Simulation summary

Calculations on rhombohedral TaVC2 [R-3m, #166] with r2SCAN meta-GGA yield a bulk modulus B of 296 GPa.

With r2SCAN+rVV10, we obtain for trigonal lithium hexafluorohafnate (Li2HfF6) [P-31m, #162] a bulk modulus B of 71 GPa.

With r2SCAN meta-GGA, we obtain for hexagonal BeCrN2 [P6_3mc, #186] a bulk modulus B of 294 GPa.

Calculations on cubic Hf3Ta5V16 [P-43m, #215] with r2SCAN meta-GGA yield a bulk modulus B of 168 GPa.